Computed values

* wurtzite gallium mononitride, Ge–vacancy defect pair (Ge<sub>Ga</sub>–V<sub>Ga</sub>), charge +1, spin 3/2, about C1 symmetry, nucleus: Ga with 4 N at 1.92 to 1.97 Å, 5.18 Å from the atom with the most spin: HSE06 (remark: the ground state is unsure) e²qQ/h for ⁶⁹Ga -9.57 MHz, EFG asymmetry parameter η 0.24, ∫(ρ↑ − ρ↓) dV over the atom's Voronoi cell -0.005 electrons, s-projected spin magnetization within the atom's PAW sphere -0.006 electrons, l = 1 component of the spin population in the atom's PAW sphere -0.011 electrons, d-projected spin magnetization within the atom's PAW sphere 0.010 electrons